Computed values

According to r2SCAN, ThPt (Cmcm) has a unscreened plasma energy of free electrons of 5.14 eV, a least unscreened plasma energy over polarisations of 4.79 eV, a lowest plasmon of 13.89 eV, a plasmonic quality −ε1/ε2 at 633 nm of 0.29, a sunlight absorbed by an opaque piece of 41 % and a daylight through a 10 nm film of 34 %.
At the r2SCAN+rVV10 level, Zr4GeTe4 (#12) shows a unscreened plasma energy of free electrons of 2.27 eV, a least unscreened plasma energy over polarisations of 1.19 eV, a lowest plasmon of 17.34 eV, a sunlight absorbed by an opaque piece of 56 %, a daylight through a 10 nm film of 33 % and a width of hyperbolic range of 0.45 eV.
According to r2SCAN, Cu6Au2Ga (C2/m) has a unscreened plasma energy of free electrons of 6.42 eV, a least unscreened plasma energy over polarisations of 5.75 eV, a plasmonic quality −ε1/ε2 at 633 nm of 1.1, a sunlight absorbed by an opaque piece of 25 %, a daylight through a 10 nm film of 31 % and a width of hyperbolic range of 0.00 eV.
At the r2SCAN level, YbNi4P2 (#136) shows a unscreened plasma energy of free electrons of 3.05 eV, a least unscreened plasma energy over polarisations of 2.79 eV, a lowest plasmon of 18.32 eV, a plasmonic quality −ε1/ε2 at 633 nm of 0.27, a sunlight absorbed by an opaque piece of 40 % and a daylight through a 10 nm film of 33 %.
At the r2SCAN level, Y3NiSn3Ge2 (#189) shows a unscreened plasma energy of free electrons of 3.77 eV, a least unscreened plasma energy over polarisations of 2.77 eV, a lowest plasmon of 14.47 eV, a plasmonic quality −ε1/ε2 at 633 nm of 0.09, a sunlight absorbed by an opaque piece of 41 % and a daylight through a 10 nm film of 20 %.
According to r2SCAN, SrPd3P (#99) has a unscreened plasma energy of free electrons of 3.70 eV, a sunlight absorbed by an opaque piece of 50 %, a daylight through a 10 nm film of 27 %, a width of hyperbolic range of 0.00 eV and a mean interband ε2 from 800 to 2500 nm of 15.
At the r2SCAN level, CuZn3Ga (#63) shows a unscreened plasma energy of free electrons of 7.27 eV, a least unscreened plasma energy over polarisations of 6.05 eV, a lowest plasmon of 13.05 eV, a plasmonic quality −ε1/ε2 at 633 nm of 0.37, a sunlight absorbed by an opaque piece of 26 % and a daylight through a 10 nm film of 10 %.
At the r2SCAN level, Sc3ZrRu2 (#123) shows a unscreened plasma energy of free electrons of 4.51 eV, a least unscreened plasma energy over polarisations of 3.21 eV, a lowest plasmon of 12.49 eV, a plasmonic quality −ε1/ε2 at 633 nm of 0.03, a sunlight absorbed by an opaque piece of 42 % and a daylight through a 10 nm film of 28 %.